clean Cu(111), surface Cu atom (bonded to 9 Cu, and to Cl and Hf of the adsorbate; 0.1 Å above the adsorbate-free surface's top heavy atom; one of 3 alike) beside intact adsorbed HfCl4, surface concentration Γ = 1.14 nm⁻² / r2SCAN+rVV10 / shortest bond length Cu-Cu 2.52 Å / longest bond length Cu-Cu 2.58 Å / bond length Cu-Cl (to the adsorbate) 2.43 Å / bond length Cu-Hf (to the adsorbate) 3.19 Å